Y2SiMoO8 (space group I-4) by mBJ → me* 3.13 m_e
cubic DyPtPb (space group F-43m), in the DyAuPb lattice by DFT-PBEsol → net magnetization 1.63 Bohr magnetons per atom